SevenNet-l3i5 (machine-learned potential) predicts that WGeV (I4mm) has a frequency of the lowest Γ-point optical mode (negative values denote imaginary frequencies) of 120.7 cm^-1.